When scandium hafnium nitride (Sc5HfN6) (C2/m, monoclinic) is calculated with linear response in r2SCAN, the electron-phonon coupling parameter λel-ph is 0.22.
When hafnium tantalum silicide (HfTa3Si2) (Fmm2, orthorhombic) is calculated with linear response in r2SCAN, the electron-phonon coupling parameter λel-ph is 0.44.
When scandium sulfide (Sc5S6) (C2/m, monoclinic) is calculated with linear response in r2SCAN, the electron-phonon coupling parameter λel-ph is 0.38.
When TbCd3 (P63/mmc) is calculated with linear response in PBEsol, the electron-phonon coupling parameter λel-ph is 0.41.
We ran linear response in PBEsol on titanium aluminum carbide (Ti3AlC4) (Pm-3m, cubic) and found that its electron-phonon coupling parameter λel-ph is 0.39.